* Rh₂PtCu₃ (space group #38): SOGGA11 DOS near EF (about ±0.2 eV) 1.274 states/eV per atom
* BaLuPd₂Ga₂ (space group #164): PBEsol bulk modulus K 66 GPa
* Lu2O2Te (space group P-3m1): r2SCAN+D3(BJ) orientationally averaged effective hole mass (harmonic average) 0.362 m0
* Zr₃Co₆Al₂In (space group #71): PET-OMat-S (machine-learned potential) transverse sound velocity vt of the polycrystalline aggregate 3.186 km s⁻¹, elastic Debye temperature θD 433.9 K
* Ca₂ThTeS₃ (space group #38): PBEsol static εr 13.7
* Mg2ZnO3 (space group I4/mmm), -2.4% uniaxial strain along [110]: AM05 computed band gap 2.41 eV
* Ga2AlPN2 (space group Imm2): OFR2 (remark: doubtful: it includes the strain energy of another functional's geometry) formation energy -0.58 eV per atom
* CsNaS (space group #129): AM05 computed direct band gap 2.631 eV
* TiFe₂Sn (space group #225), constrained to the TiRu₂Sn lattice: v2-sregTM (remark: doubtful) DOS near EF (about ±0.2 eV) 1.266 states/eV per atom, mean Fermi velocity ⟨vF⟩ 1.910 10⁵ m/s, spin polarization P close to the Fermi level -53.92 %, largest on-site spin moment 2.027 μ_B
* Al₈N₅P₃ (space group #156): PBEsol elastic Debye temperature θD 611.1 K
* In₂HgTe₂ (space group #11): PET-OMat-S (machine-learned potential) softest optical mode frequency at q = 0 (negative if unstable) 17.11 1/cm
* BeCdHgS3 (space group Cm): LDA (remark: doubtful: it includes the strain energy of another functional's geometry) formation energy -0.67 eV per atom